First-principles data

Calculations on substitutional Cu at the Rh site of the Σ5 (310)[001] symmetric tilt grain boundary in CsCl-type RhAl (Γ = 1/0.84 atoms/nm²) with r2SCAN (remark: not checked against measurements) yield a ΔE_seg for the lowest-energy segregation site, bulk RhAl substitutional reference (negative = attractive) of -1.08 eV.